Computed values

[r2SCAN] alpha-iron, substitutional Zn, 6.25% Zn: lattice parameter a = 2.868 angstrom, average nearest-neighbor distance at the 8-coordinate dopant site = 2.503 angstrom, atomic volume change ΔΩ/Ω0 = 0.774 %
[LDA] C3 Nb2 Ta1 (Immm, no. 71), under +2% of biaxial strain in the (001) plane ({110} on the underlying cubic axes): lattice parameter a = 3.190 angstrom, cell length b = 4.510 angstrom, lattice parameter c = 9.275 angstrom